Computed values

At the hybrid DFT (HSE06) level, Y2TeSeF2 (C2/m, No. 12) (remark: doubtful: it includes the strain energy of another functional's geometry) shows an energy of mixing from YSeF and YTeF in the R-3m structure of 10.00 meV/atom.